Calculated properties

## Lu2O2S [P-3m1]
r2SCAN meta-GGA results
magnitude of the O quadrupole coupling constant: 1.06 MHz
highest zero-field quadrupole resonance frequency of the O nuclei: 0.318 MHz
electric field gradient Vzz at S: 1.91 ×10²¹ V/m²
quadrupole asymmetry parameter for sulfur: 0.00
magnitude of the S quadrupole coupling constant: 3.21 MHz
highest zero-field quadrupole resonance frequency of the S nuclei: 1.60 MHz

## InMg3 [P6_3/mmc, no. 194]
r2SCAN meta-GGA results
magnitude of the In quadrupole coupling constant: 10.5 MHz
highest zero-field quadrupole resonance frequency of the In nuclei: 1.75 MHz

## EuSbBS4 [Pnma, no. 62]
r2SCAN meta-GGA results
magnitude of the Sb quadrupole coupling constant: 376 MHz
highest zero-field quadrupole resonance frequency of the Sb nuclei: 109 MHz
electric field gradient Vzz at B: 2.45 ×10²¹ V/m²
quadrupole asymmetry parameter for boron: 0.04
magnitude of the B quadrupole coupling constant: 2.40 MHz
highest zero-field quadrupole resonance frequency of the B nuclei: 1.20 MHz

## CuPd3Mg2 [P4/mmm, no. 123]
r2SCAN meta-GGA results
magnitude of the Cu quadrupole coupling constant: 6.36 MHz
highest zero-field quadrupole resonance frequency of the Cu nuclei: 3.18 MHz

## C10H16BrN2S4Sb [P-1, no. 2]
r2SCAN+rVV10 results
magnitude of the Br quadrupole coupling constant: 178 MHz
highest zero-field quadrupole resonance frequency of the Br nuclei: 89.0 MHz

## Ag2LiNaI4 [I-4, no. 82]
r2SCAN+rVV10 results
magnitude of the Li quadrupole coupling constant: 0.012 MHz
highest zero-field quadrupole resonance frequency of the Li nuclei: 0.006 MHz
electric field gradient Vzz at I: -14.2 ×10²¹ V/m²
quadrupole asymmetry parameter for iodine: 0.82
magnitude of the I quadrupole coupling constant: 237 MHz
highest zero-field quadrupole resonance frequency of the I nuclei: 64.4 MHz

## Ba3Nb4O12 [Im-3m]
r2SCAN meta-GGA results
magnitude of the Nb quadrupole coupling constant: 21.0 MHz
highest zero-field quadrupole resonance frequency of the Nb nuclei: 3.50 MHz
electric field gradient Vzz at O: 1.41 ×10²¹ V/m²
quadrupole asymmetry parameter for oxygen: 0.79
magnitude of the O quadrupole coupling constant: 0.871 MHz
highest zero-field quadrupole resonance frequency of the O nuclei: 0.238 MHz

## Zn2Tl3Cl2F5 [I4/mmm, no. 139]
r2SCAN+rVV10 results
magnitude of the Cl quadrupole coupling constant: 14.9 MHz
highest zero-field quadrupole resonance frequency of the Cl nuclei: 7.45 MHz

## Ru2NiZrB [P4/mmm, no. 123]
r2SCAN meta-GGA results
magnitude of the Ni quadrupole coupling constant: 7.10 MHz
highest zero-field quadrupole resonance frequency of the Ni nuclei: 3.55 MHz
electric field gradient Vzz at Ru: 8.86 ×10²¹ V/m²
quadrupole asymmetry parameter for ruthenium: 0.73
magnitude of the Ru quadrupole coupling constant: 98.6 MHz
highest zero-field quadrupole resonance frequency of the Ru nuclei: 27.3 MHz

## In2BiCsBr6 [R3, no. 146]
r2SCAN+rVV10 results
magnitude of the Bi quadrupole coupling constant: 6.10 MHz
highest zero-field quadrupole resonance frequency of the Bi nuclei: 1.02 MHz

## C30H36Br2N2O4 [P-1, no. 2]
r2SCAN+rVV10 results
magnitude of the Br quadrupole coupling constant: 595 MHz
highest zero-field quadrupole resonance frequency of the Br nuclei: 302 MHz

## InSrKCl6 [P-31c, no. 163]
r2SCAN+rVV10 results
magnitude of the Sr quadrupole coupling constant: 24.7 MHz
highest zero-field quadrupole resonance frequency of the Sr nuclei: 4.11 MHz
electric field gradient Vzz at In: -0.011 ×10²¹ V/m²
quadrupole asymmetry parameter for indium: 0.00
magnitude of the In quadrupole coupling constant: 0.201 MHz
highest zero-field quadrupole resonance frequency of the In nuclei: 0.034 MHz

## GaAu4Mg [Cmmm, no. 65]
r2SCAN meta-GGA results
magnitude of the Ga quadrupole coupling constant: 7.76 MHz
highest zero-field quadrupole resonance frequency of the Ga nuclei: 3.88 MHz

## AlGaZn3 [C2/m, no. 12]
r2SCAN meta-GGA results
magnitude of the Al quadrupole coupling constant: 3.96 MHz
highest zero-field quadrupole resonance frequency of the Al nuclei: 1.10 MHz

## Zn2RuSc3 [P4/mmm, no. 123]
r2SCAN meta-GGA results
magnitude of the Zn quadrupole coupling constant: 1.46 MHz
highest zero-field quadrupole resonance frequency of the Zn nuclei: 0.439 MHz

## AuPdSr2N [P4/mmm, no. 123]
r2SCAN meta-GGA results
magnitude of the N quadrupole coupling constant: 0.841 MHz
highest zero-field quadrupole resonance frequency of the N nuclei: 0.631 MHz

## LiCsGeP2 [C2/m, no. 12]
r2SCAN+rVV10 results
magnitude of the Li quadrupole coupling constant: 0.085 MHz
highest zero-field quadrupole resonance frequency of the Li nuclei: 0.043 MHz
electric field gradient Vzz at Ge: -0.88 ×10²¹ V/m²
quadrupole asymmetry parameter for germanium: 0.26
magnitude of the Ge quadrupole coupling constant: 4.19 MHz
highest zero-field quadrupole resonance frequency of the Ge nuclei: 0.694 MHz

## Sr2Pd4Ge3Sb [P-4m2]
r2SCAN meta-GGA results
magnitude of the Sb quadrupole coupling constant: 252 MHz
highest zero-field quadrupole resonance frequency of the Sb nuclei: 75.5 MHz

## Zn2Mg4Ca [Cmmm, no. 65]
r2SCAN meta-GGA results
magnitude of the Zn quadrupole coupling constant: 7.55 MHz
highest zero-field quadrupole resonance frequency of the Zn nuclei: 2.14 MHz

## SnGaAu2Ba [I-4m2, no. 119]
r2SCAN meta-GGA results
magnitude of the Ga quadrupole coupling constant: 13.6 MHz
highest zero-field quadrupole resonance frequency of the Ga nuclei: 6.80 MHz
electric field gradient Vzz at Sn: -11.3 ×10²¹ V/m²
quadrupole asymmetry parameter for tin: 0.00

## Hf2Ni3PdAl2 [P-4m2]
r2SCAN meta-GGA results
magnitude of the Pd quadrupole coupling constant: 5.87 MHz
highest zero-field quadrupole resonance frequency of the Pd nuclei: 1.76 MHz
electric field gradient Vzz at Al: 0.08 ×10²¹ V/m²
quadrupole asymmetry parameter for aluminum: 0.70
magnitude of the Al quadrupole coupling constant: 0.275 MHz
highest zero-field quadrupole resonance frequency of the Al nuclei: 0.076 MHz

## BiCa3Sb [Pmmn, no. 59]
r2SCAN+rVV10 results
magnitude of the Sb quadrupole coupling constant: 53.7 MHz
highest zero-field quadrupole resonance frequency of the Sb nuclei: 16.1 MHz

## C6H12O2N2 [P-1]
r2SCAN+rVV10 results
magnitude of the N quadrupole coupling constant: 3.04 MHz
highest zero-field quadrupole resonance frequency of the N nuclei: 2.50 MHz

## CuRh9V2 [P4/mmm, no. 123]
r2SCAN meta-GGA results
magnitude of the Cu quadrupole coupling constant: 6.76 MHz
highest zero-field quadrupole resonance frequency of the Cu nuclei: 3.38 MHz